According to optB88-vdW, a (110)-oriented surface of intermetallic Nb3Au (space group P4/mmm, #123) (7.1 Å thin film) has a work function of 4.16 eV. According to PBEsol, a film with its surfaces parallel to the (100) planes of rubidium oxide RbO2 (roughly 10 Å in thickness, outermost Rb sites occupied by K) has an average nearest-neighbor distance of 1.797 angstrom, a vertical height h between the lowest and highest atoms of 8.020 angstrom and a distance from a substituent to the closest unsubstituted atom of the slab of 2.674 angstrom. Measurements on Ga2Se3 (phase not stated) find a band gap of 1.9 eV. According to HSE06, orthorhombic Ga2Se3 has a calculated largest eigenvalue gap in the neighborhood of the Fermi level of 1.648 eV and a calculated occupied-unoccupied gap of 1.648 eV. At the PBEsol level, a neutral Rh vacancy (next to 7 Al and 1 Ti) in TiRh6Al5 (space group Cmmm) (36-atom cell) shows a mean density of states in a window of roughly ±0.4 eV centred on EF of 0.376 states/eV per atom. At the HSE06 level, a neutral vacant Co site in strontium rhodium cobalt silicide Sr2RhCoSi2 (space group P-4m2, #115) (24 atoms per supercell, pure elements as reference) (remark: doubtful: it includes the strain energy of another functional's geometry) shows a formation energy E_f of 1.83 eV. According to r2SCAN, a neutral In vacancy in AuCu2In (space group I-4m2) (36-atom cell) has a mean radial displacement of the defect's first coordination shell (positive outward) of -0.107 angstrom and a displacement d_max of the most displaced host atom of 0.168 angstrom. At the r2SCAN level, an Al-for-Zn substitution (next to 4 Pt and 4 Zn) in intermetallic ZrPtZn2 (space group F-43m, #216) (1-in-16 replacement) shows a substitution energy of -0.85 eV. At the PET-MAD-S 1.6 (machine-learned potential) level, Ag3CuSb4S8 (space group Pm, #6) shows a VRH shear modulus G of 12.61 GPa, a modulus of elasticity (Hill average) of 33.84 GPa, an ω_max(Γ) of the simulation cell of 329.7 1/cm, a mixing enthalpy with respect to Pnma CuSbS2 and Pnma AgSbS2 of 3.492 meV/atom, a νH of 0.341 and an aggregate compressional wave velocity VP of 3.214 km s⁻¹.